Simulation summary

compound & symmetry & case & method & result \\
\hline
GeSi9 & R3m & +1.6% uniaxial strain along [0001], other dimensions held & PET-OMAD-S (machine-learned potential) & strain-induced change in total energy 2.684 meV per atom; applied uniaxial stress (σ > 0 for tension) 2.621 GPa \\
SnSi5Ge6 & Cm & -0.5% uniaxial strain along [010] & GGA-PBEsol & volume 22 Å^3/atom \\